Computed values

Within r²SCAN, monoclinic HfY$_3$O$_6$ (P2$_1$/m) is found to have a largest atomic magnetic moment of 0.17 μB, a spontaneous magnetization of 0.00 T and a magnetic energy difference ΔE = E$_{other}$ − E$_{FM}$ (lowest-energy other order) of -72 meV per magnetic atom.

Within r²SCAN+U, ZnNiO2 (R-3m) is found to have a largest atomic magnetic moment of 1.69 μB, a spontaneous magnetization of 0.00 T and a magnetic energy difference ΔE = E$_{other}$ − E$_{FM}$ (lowest-energy other order) of -6 meV per magnetic atom.

orthorhombic Sn$_2$MnO$_6$ (Pbcn) was studied in r²SCAN+U+rVV10, where its largest atomic magnetic moment equals 2.58 μB, its spontaneous magnetization equals 0.00 T and its magnetic energy difference ΔE = E$_{other}$ − E$_{FM}$ (lowest-energy other order) equals -2 meV per magnetic atom.

monoclinic In$_5$Mn$_2$Hf$_4$ (P2/m) was studied in r²SCAN, where its largest atomic magnetic moment equals 2.83 μB, its spontaneous magnetization equals 0.23 T, its magnitude of the spin polarization at the Fermi level equals 16 % and its magnetic energy difference ΔE = E$_{other}$ − E$_{FM}$ (lowest-energy other order) equals 5 meV per magnetic atom.

tetragonal Zr$_2$ScSb (I$\bar{4}$) was studied in r²SCAN (remark: the magnetic order is undecided), where its largest atomic magnetic moment equals 0.21 μB, its spontaneous magnetization equals 0.07 T, its magnitude of the spin polarization at the Fermi level equals 28 % and its magnetic energy difference ΔE = E$_{other}$ − E$_{FM}$ (lowest-energy other order) equals 1 meV per magnetic atom.

Within r²SCAN, cubic Pd$_{13}$Fe$_3$ (Im$\bar{3}$m) is found to have a largest atomic magnetic moment of 3.57 μB, a spontaneous magnetization of 0.72 T, a magnitude of the spin polarization at the Fermi level of 61 % and a magnetic energy difference ΔE = E$_{other}$ − E$_{FM}$ (lowest-energy other order) of 93 meV per magnetic atom.

Within r²SCAN+U, tetragonal ZrHf$_7$Cr$_8$F$_{48}$ (I4/mmm) (remark: the magnetic order is undecided) is found to have a largest atomic magnetic moment of 3.17 μB, a spontaneous magnetization of 0.00 T and a magnetic energy difference ΔE = E$_{other}$ − E$_{FM}$ (lowest-energy other order) of -1 meV per magnetic atom.

Within r²SCAN, hexagonal FeMnAs (P$\bar{6}$2m) (remark: the magnetic order is undecided) is found to have a largest atomic magnetic moment of 3.75 μB, a spontaneous magnetization of 0.00 T, a magnitude of the spin polarization at the Fermi level of 0.00 % and a magnetic energy difference ΔE = E$_{other}$ − E$_{FM}$ (lowest-energy other order) of -5 meV per magnetic atom. As measured, FeMnAs (tetragonal, P4/nmm) has an ordered moment of 3.6 μB (for Mn, 290 K).

cubic Tc$_2$WSc (Fm$\bar{3}$m) was studied in r²SCAN (remark: the magnetic order is undecided), where its largest atomic magnetic moment equals 0.15 μB, its spontaneous magnetization equals 0.05 T, its magnitude of the spin polarization at the Fermi level equals 6 % and its magnetic energy difference ΔE = E$_{other}$ − E$_{FM}$ (lowest-energy other order) equals 1 meV per magnetic atom.

Within r²SCAN+U, triclinic VTi$_8$Ga$_7$F$_{48}$ (P$\bar{1}$) (remark: the magnetic order is undecided) is found to have a largest atomic magnetic moment of 1.58 μB, a spontaneous magnetization of 0.14 T and a magnetic energy difference ΔE = E$_{other}$ − E$_{FM}$ (lowest-energy other order) of 0.0 meV per magnetic atom.

Within r²SCAN, Mn$_8$Ni$_9$Al$_{18}$Bi (C2/m, No. 12) (remark: the magnetic order is undecided) is found to have a largest atomic magnetic moment of 3.37 μB, a spontaneous magnetization of 0.60 T, a magnitude of the spin polarization at the Fermi level of 13 % and a magnetic energy difference ΔE = E$_{other}$ − E$_{FM}$ (lowest-energy other order) of 1 meV per magnetic atom.

Within r²SCAN, rhombohedral InRb (R$\bar{3}$m) (remark: the magnetic order is undecided) is found to have a largest atomic magnetic moment of 0.01 μB, a spontaneous magnetization of 0.01 T and a magnitude of the spin polarization at the Fermi level of 14 %.

Within r²SCAN, tetragonal CoLaSbO (P4/nmm) is found to have a largest atomic magnetic moment of 1.31 μB, a spontaneous magnetization of 0.00 T, a magnitude of the spin polarization at the Fermi level of 0.00 % and a magnetic energy difference ΔE = E$_{other}$ − E$_{FM}$ (lowest-energy other order) of -27 meV per magnetic atom.

Within r²SCAN, Sc2Co21B6 (Fm-3m) is found to have a largest atomic magnetic moment of 2.13 μB, a spontaneous magnetization of 1.16 T, a magnitude of the spin polarization at the Fermi level of 57 % and a magnetic energy difference ΔE = E$_{other}$ − E$_{FM}$ (lowest-energy other order) of 25 meV per magnetic atom.

triclinic GeV$_3$O$_9$ (P$\bar{1}$) was studied in r²SCAN+U (remark: the magnetic order is undecided), where its largest atomic magnetic moment equals 0.67 μB, its spontaneous magnetization equals 0.07 T and its magnetic energy difference ΔE = E$_{other}$ − E$_{FM}$ (lowest-energy other order) equals 0.0 meV per magnetic atom.

Within r²SCAN, cubic Ga$_{26}$NbAs$_{27}$ (F$\bar{4}$3m) is found to have a largest atomic magnetic moment of 1.09 μB, a spontaneous magnetization of 0.00 T and a magnetic energy difference ΔE = E$_{other}$ − E$_{FM}$ (lowest-energy other order) of -7 meV per magnetic atom.